Calculated properties

HSE06 predicts that LiCr2F6 in No. 7 has a bandgap calculated with the HSE06 hybrid functional of 2.03 eV. r2SCAN gives L12 UIr3 a crystallographic density Dx of 20.68 g/cm³, a formation energy ΔEcp relative to the most competing phases of -110 meV/atom, a cohesive energy (E_coh) of 7.38 eV/atom and a D(EF) of 0.97 per eV per atom. HSE06 predicts that RaBa2Br6 in No. 189 has a calculated electronic band gap of 4.97 eV. PBE predicts that CsInS2 in No. 82 has a calculated direct band gap of 2.02 eV. HSEsol gives KLiGeF6 in No. 146 a magnetic moment per atom of 0.00 μB per atom. HSE06 gives ZrIrP in No. 62 a bandgap calculated with the HSE06 hybrid functional of 0.00 eV. r2SCAN predicts that ZrV2Sn in No. 225 has a volume of 18.1 Å^3/atom. HSE06 predicts that Pb2CdTeO6 in No. 15 has a calculated direct band gap of 3.76 eV. r2SCAN predicts that NaFe2O2N in No. 9 has a formation energy from the elements of -1.19 eV/atom. r2SCAN+rVV10 gives Rb3As7 in No. 160 a formation energy from the elements of -0.35 eV/atom. r2SCAN+rVV10 predicts that K5CuSb2 in No. 166 has a crystallographic density Dx of 2.99 g/cm³, a formation energy ΔEcp relative to the most competing phases of 4 meV/atom and a cohesive energy (E_coh) of 2.27 eV/atom. PBE gives DyCrO4 in No. 141 (remark: 4f moments left out) a magnetic moment per atom of 0.17 μB per atom. r2SCAN predicts that Fe3NiB2 in No. 42 has a magnetic moment per atom of 1.23 μB per atom. HSEsol gives Cu2PdCl4 in C2/m a formation energy ΔEcp relative to the most competing phases of 16 meV/atom. constrained RPA (on PBEsol's bands without spin) predicts that Li2AlCrO4 in No. 13 has an on-site Coulomb repulsion U in the frontier d bands from constrained RPA of 4.3 eV, a constrained-RPA Hund's rule coupling in the frontier d manifold of 0.47 eV, a U/W for the frontier d manifold in the constrained random-phase approximation of 3.72 and an energy cost of moving an electron between two ions divided by the hopping broadening of its orbitals of 3.81. r2SCAN+rVV10 predicts that Ag2CuSbS3 in Cc has a crystallographic density Dx of 5.65 g/cm³, a formation energy ΔEcp relative to the most competing phases of 44 meV/atom and a cohesive energy (E_coh) of 3.42 eV/atom. r2SCAN gives CeIn6Ga in No. 225 a magnetic moment per atom of 0.15 μB per atom. r2SCAN predicts that Ba3Y4O9 in No. 155 has a crystallographic density Dx of 5.55 g/cm³, a formation energy ΔEcp relative to the most competing phases of 24 meV/atom and a cohesive energy (E_coh) of 6.47 eV/atom. the learned potential PET-MAD (on structures that it relaxed and DFT didn't) predicts that LiMgAlF6 in No. 3 (ion: Li, by: vacancy) has a Li vacancy migration barrier from a machine-learned potential of 0.53 eV and a Li vacancy migration barrier for 3D diffusion (machine-learning potential) of 2.36 eV. r2SCAN gives CrRe2O6 in No. 136 a formation energy from the elements of -1.85 eV/atom. HSE06 predicts that KLi2Bi in No. 225 has a magnetic moment per atom of 0.00 μB per atom. r2SCAN+rVV10 predicts that RbBiO2 in No. 15 has a crystallographic density Dx of 6.62 g/cm³ and a cohesive energy (E_coh) of 3.78 eV/atom. r2SCAN+D4 predicts that C3S2Cl4 in No. 63 has a volume of 22.6 Å^3/atom. r2SCAN+U gives RbCuFeF7 in Cm a volume of 13.9 Å^3/atom. r2SCAN linear response predicts that Fe2O3 in No. 12 (transition: Curie) has a Weiss constant θ from linear-response Jij of -1671 K. As measured, Fe2O3 (hematite, R-3c) has a Curie-Weiss temperature of -2000 K. PBE predicts that LiBaF3 in Pm-3m has a volume of 13.1 Å^3/atom. r2SCAN gives NiMn2Cr2O8 in C2/m a volume of 9.8 Å^3/atom. r2SCAN predicts that Ba2YRuO6 in Fm-3m has a crystallographic density Dx of 6.39 g/cm³, a formation energy ΔEcp relative to the most competing phases of -71 meV/atom and a cohesive energy (E_coh) of 5.91 eV/atom. r2SCAN+rVV10 gives Ni2Mn3V3O12 in No. 146 a crystallographic density Dx of 5.32 g/cm³, a formation energy ΔEcp relative to the most competing phases of 39 meV/atom, a cohesive energy (E_coh) of 5.63 eV/atom and a D(EF) of 0.34 per eV per atom. r2SCAN+rVV10 predicts that Cs2GeTe3 in No. 12 has a formation energy from the elements of -0.76 eV/atom. HSEsol predicts that SrAuP in No. 194 has a calculated electronic band gap of 0.00 eV. HSE06 predicts that ScAsO3 in No. 161 has a calculated electronic band gap of 2.15 eV.